Calculated properties

LDA gives Pb3SnGe2Si2 (space group No. 42) an atomic volume of 28.7 Å³/atom.
RPBE gives Re2WMo5 (space group No. 115) an atomic volume of 16.0 Å³/atom.